gas-phase reaction Ni(MeCp)(allyl) → Ni(MeCp) + allyl / PBE0-D3(BJ) / shortest Ni-C bond length to the leaving ligand in the reactant: 1.918 Å / r_max(Ni–C), leaving ligand, reactant: 1.977 Å / total Mayer-Wiberg bond order to the leaving ligand: 1.34 / sum of Bader atomic charges over the leaving ligand in the reactant: -0.23 e / non-ZPE-corrected dissociation energy to fragments in their unrelaxed geometries: 362 kJ/mol